Calculated properties

crystal, symmetry, method, result
Ca2 Cu2 Y1, P4/mbm, r2SCAN meta-GGA, resistivity–mean free path product along the worst axis 31.4 ×10⁻¹⁶ Ω m²
C1 Co2 Hf1 Si1, Cmcm, r2SCAN meta-GGA, resistivity–mean free path product along the worst axis 53.8 ×10⁻¹⁶ Ω m²
Au2 Pt1 Sc5, Pbam, r2SCAN meta-GGA, resistivity–mean free path product along the worst axis 55.2 ×10⁻¹⁶ Ω m²
HoNiB4, I4/mmm, r2SCAN meta-GGA, resistivity–mean free path product along the worst axis 23.3 ×10⁻¹⁶ Ω m²
Hf2 Ni1 Rh5, Pbam, r2SCAN meta-GGA, resistivity–mean free path product along the worst axis 12.1 ×10⁻¹⁶ Ω m²
YSc5Cu6, Immm, r2SCAN meta-GGA, resistivity–mean free path product along the worst axis 12.2 ×10⁻¹⁶ Ω m²
Pt2 Ru1, Cmcm, r2SCAN meta-GGA, resistivity–mean free path product along the worst axis 9.03 ×10⁻¹⁶ Ω m²
Fe12 Gd2 P7, Pm, r2SCAN meta-GGA, resistivity–mean free path product along the worst axis 63.1 ×10⁻¹⁶ Ω m²; spin polarization of the current -4 %
As2 V3, C2/m, r2SCAN meta-GGA, resistivity–mean free path product along the worst axis 52.5 ×10⁻¹⁶ Ω m²
Ge4 Ir1 La2 Rh1, Amm2, r2SCAN meta-GGA, resistivity–mean free path product along the worst axis 53.6 ×10⁻¹⁶ Ω m²
Ag1 Br6 Li2 Mn1, P1, r2SCAN+U+rVV10, resistivity–mean free path product along the worst axis 155 ×10⁻¹⁶ Ω m²; spin polarization of the current 100 %
Co5 Cr1 Mn6, Cmmm, r2SCAN meta-GGA, resistivity–mean free path product along the worst axis 18.8 ×10⁻¹⁶ Ω m²; spin polarization of the current 43 %